DFT results

Q: What does DFT (r2SCAN) give for the neutral Cu vacancy (VCu) in Ta5CuAu3 (space group I4mm) (Cu-rich limit)?
A: The formation energy is 1.37 eV.